First-principles data

According to MACE-MPA-0 (machine-learned potential), orthorhombic TiTaCoAl3 in Amm2 (remark: without LO-TO splitting) has a highest-frequency Γ mode without LO–TO splitting of 347 1/cm.

According to rev-vdW-DF2, hexagonal MoSeTe in P63mc (remark: without LO-TO splitting) has a highest-frequency Γ mode without LO–TO splitting of 315 1/cm.

At the MACE-MPA-0+D3(BJ) (machine-learned potential) level, monoclinic Bi3SbSe2Te4 in Pm (remark: without LO-TO splitting) shows a highest-frequency Γ mode without LO–TO splitting of 174 1/cm.

At the MACE-MPA-0 (machine-learned potential) level, cubic CoCu2 in Fm-3m (remark: without LO-TO splitting) shows a highest-frequency Γ mode without LO–TO splitting of 227 1/cm.

According to MACE-MPA-0 (machine-learned potential), monoclinic CoNiGeSi in P21/m (remark: without LO-TO splitting) has a highest-frequency Γ mode without LO–TO splitting of 359 1/cm.

At the DFT (PBEsol) level, orthorhombic PtPdGeSi in Pmc21 (remark: without LO-TO splitting) shows a highest-frequency Γ mode without LO–TO splitting of 354 1/cm.

At the MACE-MPA-0 (machine-learned potential) level, orthorhombic Co9Cu in Amm2 (remark: without LO-TO splitting) shows a highest-frequency Γ mode without LO–TO splitting of 255 1/cm.

At the DFT (PBEsol) level, PdSeS in P21/c (remark: without LO-TO splitting) shows a highest-frequency Γ mode without LO–TO splitting of 426 1/cm.

According to MACE-MPA-0 (machine-learned potential), orthorhombic ScVGe2Si2 in Amm2 (remark: without LO-TO splitting) has a highest-frequency Γ mode without LO–TO splitting of 362 1/cm.

According to PET-OMAD-S (machine-learned potential), monoclinic ordered ZrSi0.5Ge0.5 in P21/m (remark: without LO-TO splitting) has a highest-frequency Γ mode without LO–TO splitting of 383 1/cm.

According to MACE-MPA-0 (machine-learned potential), monoclinic Ti2N2O in Cc (remark: without LO-TO splitting) has a highest-frequency Γ mode without LO–TO splitting of 743 1/cm.

According to MACE-MPA-0+D3(BJ) (machine-learned potential), monoclinic cadmium metastannate in C2/m (remark: without LO-TO splitting) has a highest-frequency Γ mode without LO–TO splitting of 641 1/cm.